formula & system & method & remark & Zn 2p core-level binding energy shift relative to the Zn average in the defect-free film [eV] \\
\hline
amorphous InGaZnO$_4$ & Zn atom (with a share of the trapped electrons; neighbours O at 1.89 and 2.01 Å; nearest metal Ga at 2.48 Å; 1.63 Å from the defect) at an O vacancy (charge 0; the missing O was bonded to 1 Ga and 2 Zn; nearest metals Zn at 1.6 Å, Ga at 1.7 Å, Zn at 1.8 Å, Zn at 2.7 Å and Zn at 3.3 Å) & HSE06 ΔSCF on r²SCAN geometries & not checked against measurements; a learned potential made the glass & 0.65 \\